First-principles data

rev-vdW-DF2 predicts that a (110) thin film of MoRu3Si2 (film thickness ~8 Å, plane indexed on the ordered lattice) has a work function φ of 5.10 eV. r²SCAN+D3(BJ) gives tellurium on the vanadium site (Te_V) in 1T-VS2 (P-3m1) (x_Te = 25%) a density of states N(E) averaged over approximately E_F ± 0.4 eV of 0.338 states/eV per atom, a spin polarization near the Fermi level of 80.76 %, a M_tot per cell of 3.001 μB and a highest spin moment of any atom of 1.284 μB. HISS gives HfSn2PtS8 (P3m1) a calculated maximum bandgap in the neighbourhood of the Fermi energy of 1.905 eV and a calculated E_gap (HOMO-LUMO) of 1.905 eV. GGA-PBEsol gives a (010) thin film of TiRh2 (approximately 8 Å thick, with Co on the outermost Rh sites) a work function φ of 4.14 eV. r²SCAN+rVV10 predicts that Mg2Cd3S4Se (Imm2) has a conduction-band effective mass of 0.20 m_e. GGA-PBEsol gives Ag2SnSeTe2 (Cmc2_1) an enthalpy of formation of -0.10 eV atom⁻¹. HSE gives Cd25Fe2S27 (R3m) (far pair) a M_tot per cell of 8 μB and a highest spin moment of any atom of 3.583 μB. r²SCAN+D3(BJ) predicts that a neutral vacancy on the iridium sublattice (VIr) in IrRh7 (Fm-3m) (Rh-rich limit, 32-atom supercell) has a defect formation energy of 1.84 eV.